Computed values

[PBE0@PBE] SnSiO4 (Cmmm), (010) surface, 12.7 Å film: ionization potential = 8.95 eV
[DFT (LDA)] MoSSe (P6_3mc, hexagonal), sheet, thickness of 3 layers (remark: doubtful): ionization potential = 6.05 eV
[DFT-PBE] LiAg3Cl4 (C2/m, monoclinic), (100) surface, 19.1 Å thick layer: ionization potential = 6.02 eV
[PBE+D3(BJ)] Al5GaSb6 (Cm, monoclinic), (010) surface, 13.2 Å thick layer: ionization potential = 4.60 eV
[DFT-r2SCAN] SiGe (Amm2), (010) surface, 9.9 Å film, hydrogen-capped: ionization potential = 4.63 eV
[HSE06@PBE] Mg2H2O3 (P-3m1, trigonal), sheet, 1 monolayer: ionization potential = 5.11 eV
[DFT-PBE] silicon dioxide (Pna2_1, orthorhombic), (100) surface, 5.1 Å thick layer: ionization potential = 8.39 eV [expt.: SiO2 (amorphous): ionisation energy 9.4 eV]
[rev-vdW-DF2] 2H-WSSe (P63mc), sheet, 1 layer (remark: doubtful): ionization potential = 5.98 eV
[PW91] MgZr2O5 (Cmcm, orthorhombic), (001) surface, 15.6 Å thick layer: ionization potential = 5.40 eV
[SCAN] cotunnite-type barium dihydride, (100) surface, 9.9 Å thick layer: ionization potential = 4.97 eV
[DFT-PBEsol] Hf3TiS8, sheet: ionization potential = 6.14 eV
[PBE+D3(BJ)] Bi2Sb2SeTe5 (Pm, monoclinic), sheet, 1 monolayer (remark: doubtful): ionization potential = 5.14 eV